LAK on r2SCAN geometries gives a Ga atom (bonded to 6 O; 2.57 Å from the defect) at interstitial H (charge +1; as a hydroxyl; nearest metals Zn at 2.4 Å, Zn at 2.5 Å, Ga at 2.6 Å, Zn at 2.7 Å and In at 2.7 Å) in a-InGaZnO (In:Ga:Zn = 1:3:2) (remark: such values missed their lab check; a learned potential made the glass) a ⁷¹Ga quadrupole coupling C_Q (eQV_zz/h) of 26.6 MHz. LAK on r2SCAN geometries gives a Ga atom (bonded to 4 O; 3.95 Å from the defect) at an O vacancy holding one H (charge +1; as H on metal; the missing O was bonded to 1 Ga and 3 Zn; nearest metals Ga at 1.9 Å, Zn at 2.1 Å, Zn at 2.7 Å, Zn at 3.3 Å and Zn at 3.4 Å) in underdense amorphous InGaZnO$_{4}$ of density 5.53 g/cm³ (remark: such values missed their lab check; a learned potential made the glass) a ⁷¹Ga quadrupole coupling C_Q (eQV_zz/h) of 23.6 MHz. DFT-r2SCAN gives a Ga atom (with a share of the trapped electrons; neighbours O at 1.99, 2.02, 2.13 and 2.26 Å; nearest metal Ga at 2.45 Å; 1.45 Å from the defect) at an O vacancy (charge 0; the missing O was bonded to 3 Ga; nearest metals Ga at 1.4 Å, Ga at 1.5 Å, Ga at 2.3 Å, Ga at 3.2 Å and Ga at 3.6 Å) in amorphous Ga2O3 (remark: such values missed their lab check; a learned potential made the glass) a ⁷¹Ga quadrupole coupling C_Q (eQV_zz/h) of -25.7 MHz and an electric field gradient asymmetry parameter of 0.33. DFT-r2SCAN gives a Ga atom (bonded to 4 O; 2.57 Å from the defect) at an O vacancy (charge +2; the missing O was bonded to 1 In and 2 Ga; nearest metals In at 2.0 Å, Ga at 2.6 Å, Ga at 2.7 Å, Zn at 3.1 Å and Zn at 3.3 Å) in amorphous In-Ga-Zn oxide (In:Ga:Zn = 2:1:1) (remark: such values missed their lab check; a learned potential made the glass; the sign means little, as η is near 1) a ⁷¹Ga quadrupole coupling C_Q (eQV_zz/h) of -26.5 MHz and an electric field gradient asymmetry parameter of 0.90. DFT-r2SCAN predicts that a Ga atom (bonded to 4 O; 3.78 Å from the defect) at interstitial H (charge +1; as a hydroxyl; nearest metals Zn at 2.3 Å, In at 2.6 Å, In at 2.7 Å, In at 2.7 Å and Zn at 3.0 Å) in a-InGaZnO (In:Ga:Zn = 5:1:3) (remark: such values missed their lab check; a learned potential made the glass) has a ⁷¹Ga quadrupole coupling C_Q (eQV_zz/h) of 12.6 MHz and an electric field gradient asymmetry parameter of 0.79. DFT-r2SCAN predicts that a Ga atom (bonded to 4 O at 1.80 to 1.86 Å) (the lower in coupling of 2 such) in a-InGaZnO (In:Ga:Zn = 2:2:1) (defect-free, quenched sample 2) (remark: such values missed their lab check; a learned potential made the glass; the sign means little, as η is near 1) has a ⁷¹Ga quadrupole coupling C_Q (eQV_zz/h) of -13.9 MHz and an electric field gradient asymmetry parameter of 0.98. DFT-r2SCAN predicts that a Ga atom (bonded to 5 O; 3.93 Å from the defect) at interstitial H (charge +1; as a hydroxyl; nearest metals Ga at 2.4 Å, In at 2.6 Å, Ga at 2.9 Å, In at 3.0 Å and In at 3.2 Å) in indium gallium oxide (amorphous, 1 In per 1 Ga) (remark: such values missed their lab check; a learned potential made the glass) has a ⁷¹Ga quadrupole coupling C_Q (eQV_zz/h) of -14.0 MHz and an electric field gradient asymmetry parameter of 0.45. LAK on r2SCAN geometries gives a Ga atom (bonded to 5 O at 1.85 to 2.02 Å) in a-InGaZnO (In:Ga:Zn = 2:3:1) (defect-free, quenched sample 2) (remark: such values missed their lab check; a learned potential made the glass; the sign means little, as η is near 1) a ⁷¹Ga quadrupole coupling C_Q (eQV_zz/h) of -17.6 MHz. LAK on r2SCAN geometries gives a Ga atom (bonded to 5 O; 2.70 Å from the defect) at interstitial H (charge -1; as H on metal; nearest metals In at 1.7 Å, In at 2.0 Å, Ga at 2.6 Å, Ga at 2.7 Å and Ga at 3.5 Å) in a-InGaZnO (In:Ga:Zn = 3:2:1) (remark: such values missed their lab check; a learned potential made the glass; usually not the lowest form at this charge) a ⁷¹Ga quadrupole coupling C_Q (eQV_zz/h) of -25.2 MHz. HSE06 on r2SCAN geometries gives a Ga atom (bonded to 4 O at 1.82 to 1.91 Å) (the higher in coupling of 2 such) in a-InGaZnO (In:Ga:Zn = 1:2:1) (defect-free, quenched sample 1) (remark: such values missed their lab check; a learned potential made the glass) a ⁷¹Ga quadrupole coupling C_Q (eQV_zz/h) of 22.1 MHz. HSE06 on r2SCAN geometries predicts that a Ga atom (bonded to 4 O; 3.21 Å from the defect) at interstitial H (charge -1; as H on metal; nearest metals Ga at 1.5 Å, Ga at 3.0 Å, In at 3.0 Å, Ga at 3.1 Å and Ga at 3.2 Å) in amorphous In-Ga oxide (In:Ga = 3:1) (remark: such values missed their lab check; a learned potential made the glass; usually not the lowest form at this charge) has a ⁷¹Ga quadrupole coupling C_Q (eQV_zz/h) of 19.6 MHz. HSE06 on r2SCAN geometries predicts that a Ga atom (bonded to 5 O; to 4 O without the defect; 3.72 Å from the defect) at interstitial H (charge -1; as H on metal; nearest metals Zn at 1.6 Å, Ga at 2.2 Å, Ga at 2.4 Å, Ga at 2.9 Å and Ga at 3.0 Å) in gallium zinc oxide (amorphous, 1 Ga per 1 Zn) (remark: such values missed their lab check; a learned potential made the glass; usually not the lowest form at this charge) has a ⁷¹Ga quadrupole coupling C_Q (eQV_zz/h) of -11.1 MHz. DFT-r2SCAN predicts that a Ga atom (bonded to 4 O; 3.91 Å from the defect) at an O vacancy holding two H (charge 0; as two H on metals; the missing O was bonded to 1 In and 3 Zn; nearest metals Zn at 1.9 Å, Zn at 1.9 Å, In at 2.1 Å, Zn at 2.2 Å and In at 3.6 Å) in a-InGaZnO (In:Ga:Zn = 5:1:6) (remark: such values missed their lab check; a learned potential made the glass) has a ⁷¹Ga quadrupole coupling C_Q (eQV_zz/h) of -20.3 MHz and an electric field gradient asymmetry parameter of 0.07. DFT-r2SCAN gives a Ga atom (bonded to 4 O; 3.72 Å from the defect) at an O vacancy holding one H (charge +1; as H on metal; the missing O was bonded to 2 In and 2 Zn; nearest metals Zn at 1.8 Å, In at 2.2 Å, Zn at 2.6 Å, In at 3.1 Å and Ga at 3.1 Å) in a-InGaZnO (In:Ga:Zn = 3:1:1) (remark: such values missed their lab check; a learned potential made the glass) a ⁷¹Ga quadrupole coupling C_Q (eQV_zz/h) of 25.6 MHz and an electric field gradient asymmetry parameter of 0.74. HSE06 on r2SCAN geometries gives a Ga atom (bonded to 5 O; 3.91 Å from the defect) at an O vacancy (charge +2; the missing O was bonded to 1 Ga and 2 Zn; nearest metals Ga at 2.3 Å, Zn at 2.9 Å, Ga at 2.9 Å, Zn at 2.9 Å and Ga at 3.3 Å) in gallium zinc oxide (amorphous, 5 Ga per 1 Zn) (remark: such values missed their lab check; a learned potential made the glass) a ⁷¹Ga quadrupole coupling C_Q (eQV_zz/h) of 17.3 MHz. HSE06 on r2SCAN geometries gives a Ga atom (bonded to 4 O; 3.15 Å from the defect) at interstitial H (charge -1; as H on metal; nearest metals In at 1.9 Å, In at 2.3 Å, In at 2.9 Å, Ga at 3.1 Å and Ga at 3.4 Å) in a-InGaZnO (In:Ga:Zn = 10:1:1) (remark: such values missed their lab check; a learned potential made the glass; usually not the lowest form at this charge) a ⁷¹Ga quadrupole coupling C_Q (eQV_zz/h) of -15.8 MHz. HSE06 on r2SCAN geometries predicts that a Ga atom (bonded to 5 O at 1.84 to 2.00 Å) in a-InGaZnO (In:Ga:Zn = 1:4:1) (defect-free, quenched sample 2) (remark: such values missed their lab check; a learned potential made the glass) has a ⁷¹Ga quadrupole coupling C_Q (eQV_zz/h) of 15.5 MHz.